formula; case; functional; remark; lattice thermal conductivity κL at 300 K in the mass-only approximation for defect scattering [W/(m K)]; κL (300 K, defect IFC perturbation only) [W/(m K)]
4H-silicon carbide; vanadium at the C position, polytype 4H, cubic-like (k) C position, uncharged, 3 unpaired e⁻, V displaced on relaxation to an interstitial-like position next to the vacated site, 1E20 defects/cm3, directional mean; r2SCAN + T-matrix and Boltzmann transport; "this method missed its lab check; leaves out scattering by the defect's spin or reorientation"; 252; 202